Computed values

SiC (P63mc), Cr on Si's site at the Si core of the basal 30° Shockley partial, 4H polytype, Burgers vector 1/3⟨1-100⟩, line along ⟨11-20⟩, glide plane (0001), core structure: glide set, with its core atoms paired along the line, one defect per 12.3 Å of line | r2SCAN meta-GGA | distance from Cr to its nearest atom (at the core, charge 0) 1.95 Å | Löwdin charge of Cr (at the core, charge 0) 1.09 e | Hirshfeld moment of Cr (at the core, charge 0) 1.97 μB | distance of its best site from the core's centre (charge 0) 2.5 Å | excess Voronoi volume of its best site in the clean core (charge 0) -3.1 %